Computed values

Crystal	Symmetry	Case	Theory	Computed band gap [eV]	experimental value
PbVO₅SeF	Pbca	-	PBE	2.8	PbVO5SeF (orthorhombic): band gap 2.69 eV
Yb₂Ti₂O₇ (ytterbium titanate)	Fd3̄m	-	LAK	0.9	-
NaCl-type rubidium bromide	-	structure from r2SCAN with the rVV10 vdW correction	PBE0	6.2	band gap 7.7 eV (single crystal)
Ag7AsS6	P213	-	OFR2	0.6	-